Simulation summary

Formula & Case & Theory & Remark & Result \\
\hline
B-doped wurtzite AlN with B on 8.33% of cation sites, confined to alternate (0001) planes & stress-free, Al44B4N48 cell, single domain & r²SCAN+rVV10 & not checked against measurements & elastic tensor component C11 421 GPa; elastic tensor component C12 145 GPa; elastic tensor component C13 112 GPa; elastic tensor component C33 399 GPa; elastic tensor component C44 127 GPa \\
silicon-doped ZrO2 in the polar Pca2_1 phase, Si on 3.12% of cation sites & stress-free, one quasi-random Zr31SiO64 cell, single domain, axis 1 the long one and 3 along the polarization as counted from fluorite & HSE06 & not checked against measurements & elastic tensor component C11 303 GPa; elastic tensor component C22 386 GPa; elastic tensor component C33 389 GPa; elastic tensor component C23 130 GPa; elastic tensor component C13 88 GPa; elastic tensor component C12 116 GPa \\
wurtzite-type Al0.83Sc0.17N with gallium substituted on 33.3% of the cation sites & stress-free, one quasi-random Al24Ga16Sc8N48 cell, single domain & LDA & not checked against measurements & elastic tensor component C11 334 GPa; elastic tensor component C12 147 GPa; elastic tensor component C13 126 GPa; elastic tensor component C33 298 GPa; elastic tensor component C44 94 GPa \\
polar orthorhombic (Pca21) Hf0.5Zr0.5O2 with La on 6.25% of the cation sites, Sc on 6.25% of the cation sites and compensating vacancies on 3.12% of the O sites & stress-free, one quasi-random Hf14Zr14La2Sc2O62 cell, single domain, axis 1 the long one and 3 along the polarization as counted from fluorite & r²SCAN+rVV10 & not checked against measurements; the polar phase is strongly distorted & elastic tensor component C11 318 GPa; elastic tensor component C22 391 GPa; elastic tensor component C33 391 GPa; elastic tensor component C23 135 GPa; elastic tensor component C13 115 GPa; elastic tensor component C12 134 GPa \\
wurtzite-type GaN with boron substituted on 16.7% of the cation sites & (0001) film at 0% biaxial strain, one quasi-random Ga40B8N48 cell, single domain & PBEsol & not checked against measurements & elastic tensor component C11 387 GPa; elastic tensor component C12 136 GPa; elastic tensor component C13 97 GPa; elastic tensor component C33 354 GPa; elastic tensor component C44 103 GPa \\
polar orthorhombic (Pca21) Hf0.5Zr0.5O2 with La on 3.12% of the cation sites and Ta on 3.12% of the cation sites & stress-free, one quasi-random Hf15Zr15LaTaO64 cell, single domain, axis 1 the long one and 3 along the polarization as counted from fluorite & HSE06 & not checked against measurements & elastic tensor component C11 336 GPa; elastic tensor component C22 404 GPa; elastic tensor component C33 391 GPa; elastic tensor component C23 132 GPa; elastic tensor component C13 96 GPa; elastic tensor component C12 131 GPa \\
wurtzite Al0.67Sc0.33N carrying Be on the cation sublattice at 8.33% site occupancy and O on the anion sublattice at 8.33% site occupancy & stress-free, one quasi-random Al28Sc16Be4N44O4 cell, single domain & LDA & not checked against measurements & elastic tensor component C11 237 GPa; elastic tensor component C12 106 GPa; elastic tensor component C13 78 GPa; elastic tensor component C33 120 GPa; elastic tensor component C44 81 GPa \\
wurtzite AlN with Yb on 25% of the cation sites & stress-free, one quasi-random Al36Yb12N48 cell, single domain & r2SCAN & not checked against measurements & elastic tensor component C11 302 GPa; elastic tensor component C12 136 GPa; elastic tensor component C13 121 GPa; elastic tensor component C33 261 GPa; elastic tensor component C44 94 GPa \\
wurtzite-type ZnO with calcium substituted on 8.33% of the cation sites & (0001) film at +1% biaxial strain, one quasi-random Zn44Ca4O48 cell, single domain & PBEsol & not checked against measurements & elastic tensor component C11 189 GPa; elastic tensor component C12 115 GPa; elastic tensor component C13 103 GPa; elastic tensor component C33 165 GPa; elastic tensor component C44 37 GPa \\
wurtzite GaN with Ca on 8.33% of the cation sites and Hf on 8.33% of the cation sites & (0001) film at 0% biaxial strain, one quasi-random Ga40Ca4Hf4N48 cell, single domain & r2SCAN & not checked against measurements & elastic tensor component C11 297 GPa; elastic tensor component C12 130 GPa; elastic tensor component C13 106 GPa; elastic tensor component C33 297 GPa; elastic tensor component C44 81 GPa \\
Ca-doped, O-deficient Pca2_1 Hf0.5Zr0.5O2 with Ca on 3.12% of cation sites and O vacancies on 1.56% (charge-compensating) plus 3.12% (uncompensated) of the O sites & stress-free, one quasi-random Zr16Hf15CaO61 cell, single domain, axis 1 the long one and 3 along the polarization as counted from fluorite & HSE06 & not checked against measurements & elastic tensor component C11 358 GPa; elastic tensor component C22 395 GPa; elastic tensor component C33 391 GPa; elastic tensor component C23 130 GPa; elastic tensor component C13 108 GPa; elastic tensor component C12 138 GPa \\
Ti-doped wurtzite Zn0.67Mg0.33O with Ti on 2.08% of cation sites and charge-compensating vacancies on 2.08% of cation sites & stress-free, one quasi-random Zn30Mg16TiO48 cell, single domain & HSE06 & not checked against measurements & elastic tensor component C11 198 GPa; elastic tensor component C12 109 GPa; elastic tensor component C13 91 GPa; elastic tensor component C33 169 GPa; elastic tensor component C44 45 GPa \\
polar Pca2₁ phase of Hf0.5Zr0.5O2 with 6.25 cat.% Sc and compensating vacancies on 1.56% of O sites & (001) film at +1% biaxial strain, one quasi-random Hf15Zr15Sc2O63 cell, single domain, axis 1 the long one and 3 along the polarization as counted from fluorite & PBEsol & not checked against measurements & elastic tensor component C11 322 GPa; elastic tensor component C22 366 GPa; elastic tensor component C33 359 GPa; elastic tensor component C23 118 GPa; elastic tensor component C13 99 GPa; elastic tensor component C12 118 GPa \\
polar Pca2₁ phase of HfO2 with 3.12 cat.% Be and compensating vacancies on 1.56% of O sites & (111) film at +2% biaxial strain, one quasi-random Hf31BeO63 cell, single domain, axis 1 the long one and 3 along the polarization as counted from fluorite & LDA & not checked against measurements & elastic tensor component C11 335 GPa; elastic tensor component C22 376 GPa; elastic tensor component C33 370 GPa; elastic tensor component C23 116 GPa; elastic tensor component C13 99 GPa; elastic tensor component C12 123 GPa \\
wurtzite-type AlN with gadolinium substituted on 8.33% of the cation sites & (0001) film at -3% biaxial strain, one quasi-random Al44Gd4N48 cell, single domain & PBEsol & not checked against measurements & elastic tensor component C11 368 GPa; elastic tensor component C12 169 GPa; elastic tensor component C13 122 GPa; elastic tensor component C33 376 GPa; elastic tensor component C44 81 GPa \\
w-Al0.75Sc0.25N with Mg at 12.5% of the metal sites and charge-balancing vacancies at 4.17% of the N sites & stress-free, one quasi-random Al30Sc12Mg6N46 cell, single domain & PBEsol & not checked against measurements & elastic tensor component C11 253 GPa; elastic tensor component C12 131 GPa; elastic tensor component C13 112 GPa; elastic tensor component C33 161 GPa; elastic tensor component C44 83 GPa \\
orthorhombic Pca2_1 Hf0.5Zr0.5O2 with Y and Ce on 6.25% and 3.12% of the cation sites and compensating V_O on 1.56% of the O sites & stress-free, one quasi-random Zr15Hf14Y2CeO63 cell, single domain, axis 1 the long one and 3 along the polarization as counted from fluorite & HSE06 & not checked against measurements & elastic tensor component C11 344 GPa; elastic tensor component C22 393 GPa; elastic tensor component C33 392 GPa; elastic tensor component C23 129 GPa; elastic tensor component C13 106 GPa; elastic tensor component C12 135 GPa \\
wurtzite-type AlN with lutetium substituted on 33.3% of the cation sites & (0001) film at -2% biaxial strain, one quasi-random Al32Lu16N48 cell, single domain & LDA & not checked against measurements & elastic tensor component C11 295 GPa; elastic tensor component C12 155 GPa; elastic tensor component C13 138 GPa; elastic tensor component C33 261 GPa; elastic tensor component C44 71 GPa \\
wurtzite GaN with Y on 41.7% of the cation sites & stress-free, one quasi-random Ga28Y20N48 cell, single domain & LDA & not checked against measurements & elastic tensor component C11 218 GPa; elastic tensor component C12 126 GPa; elastic tensor component C13 122 GPa; elastic tensor component C33 184 GPa; elastic tensor component C44 56 GPa \\
wurtzite-type BeO with zinc substituted on 8.33% of the cation sites & stress-free, one quasi-random Be44Zn4O48 cell, single domain & LDA & not checked against measurements & elastic tensor component C11 423 GPa; elastic tensor component C12 139 GPa; elastic tensor component C13 106 GPa; elastic tensor component C33 459 GPa; elastic tensor component C44 127 GPa \\
wurtzite-type Al0.75Sc0.25N with gallium substituted on 8.33% of the cation sites & stress-free, one quasi-random Al32Sc12Ga4N48 cell, single domain & r²SCAN+rVV10 & not checked against measurements & elastic tensor component C11 328 GPa; elastic tensor component C12 148 GPa; elastic tensor component C13 128 GPa; elastic tensor component C33 255 GPa; elastic tensor component C44 103 GPa \\
polar Pca2₁ phase of ZrO2 with 6.25 cat.% Zn and compensating vacancies on 3.12% of O sites & stress-free, one quasi-random Zr30Zn2O62 cell, single domain, axis 1 the long one and 3 along the polarization as counted from fluorite & HSE06 & not checked against measurements & elastic tensor component C11 305 GPa; elastic tensor component C22 373 GPa; elastic tensor component C33 384 GPa; elastic tensor component C23 128 GPa; elastic tensor component C13 91 GPa; elastic tensor component C12 118 GPa \\
polar Pca2₁ phase of ZrO2 with 3.12 cat.% Mg and compensating vacancies on 1.56% of O sites & (001) film at +2% biaxial strain, one quasi-random Zr31MgO63 cell, single domain, axis 1 the long one and 3 along the polarization as counted from fluorite & LDA & not checked against measurements & elastic tensor component C11 296 GPa; elastic tensor component C22 358 GPa; elastic tensor component C33 338 GPa; elastic tensor component C23 112 GPa; elastic tensor component C13 93 GPa; elastic tensor component C12 99 GPa \\
wurtzite-type Al0.83Sc0.17N with lutetium substituted on 2.08% of the cation sites & stress-free, one quasi-random Al39Sc8LuN48 cell, single domain & HSE06 & not checked against measurements & elastic tensor component C11 345 GPa; elastic tensor component C12 144 GPa; elastic tensor component C13 127 GPa; elastic tensor component C33 278 GPa; elastic tensor component C44 107 GPa \\